Computed values

Crystal & System & Functional & Remark & Quadrupole coupling C_Q of ¹⁷O [MHz] \\
\hline
a-InGaZnO$_{4}$ model prepared by cooling at 270 K/ps & O atom (bonded to 1 In, 1 Ga and 1 Zn at 1.91 to 2.05 Å), defect-free, melt-quenched sample 8 & LAK on r²SCAN geometries & such values missed their lab check; a learned potential made the glass & 4.64 \\